CaH2 (calcium dihydride) [Fm-3m], relaxed from the fluorite structure / DFT-PBEsol / relative energy (rutile phase = 0): -111.8 meV/atom
PdF2 (palladium difluoride) [Fm-3m] / RPA@r²SCAN / relative energy (rutile phase = 0): 197.0 meV/atom